Crystal  Space group  Case  Functional  Remark  Result
Cd3Hg2S4Te  Imm2, #44  -  PBEsol  without LO-TO splitting  top optical phonon 268 cm⁻¹
HfV2O7  Pa-3  C substituting for O (next to 2 V), 1 in 28  HSE06  -  lattice constant a 8.890 Å; mean distance from the doped site to its 2 nearest neighbours 1.922 Å; change in volume per atom 0.827 %
ScSb3Se4Te2  -  ultrathin sheet  HSE06  doubtful  electron affinity 4.65 eV
Pb6Sn2Se7Te  Pm, #6  antimony on the selenium site (site 4 of 7), 1 in 14  vdW-DF3-opt2  -  calculated widest gap near the Fermi level 0.216 eV; calculated gap between filled and empty levels 0.000 eV